Calculations on CdGe3O7 in P-1 with DFT-r2SCAN yield a compression modulus of 110 GPa.
Calculations on monoclinic Bi2PbO4 in C2/m with DFT-HSE06 yield a calculated band gap E_g of 1.63 eV.